Task: estimate the OFR2 result for Pd9Pt2Ge2Te4 in Fmm2.
Answer: magnetic moment 0.00 Bohr magnetons per atom